First-principles data

gaseous CoCp(N2)⁻, anion of: (cyclopentadienyl)(dinitrogen)cobalt; ωB97M-V//ωB97X-D3(BJ) (remark: spin-contaminated); ground-state multiplicity 2
gas-phase oxidative addition CoCp(CO) + SiH4 → CoH(SiH3)Cp(CO); ωB97X-D3(BJ); q(Co) (Hirshfeld, product) -0.03 e
beta-gallium sesquioxide, P atom occupying an O lattice site, charge -1, on the O site with 3 Ga at 1.84 to 1.94 Å, atom: O with 4 Ga at 1.89 to 2.13 Å, 2.8 Å from the defect; PBEsol ΔSCF on r2SCAN geometries (remark: such values missed their lab check); O 1s XPS chemical shift vs. the equivalent site in the defect-free crystal -0.84 eV; O 1s BE shift referenced to the mean over O sites in the pristine host -0.73 eV
Ni2Si (space group Pnma), F migration by the interstitial mechanism, in the fastest direction, along [010]; PBEsol + harmonic transition-state theory on rescaled r2SCAN geometries and vibrations (remark: not checked against measurements; most of the impurity would be trapped at vacancies, so a measured diffusivity would be lower); log₁₀ D (D in m²/s) at 100 °C -11.6; log₁₀ D (D in m²/s) at 400 °C -9.5; log₁₀ D (D in m²/s) at 800 °C -8.6; activation energy for diffusion from the Arrhenius slope at 400 °C 0.34 eV; log10 of the diffusion pre-exponential factor D0 (m²/s) at 400 °C -7.0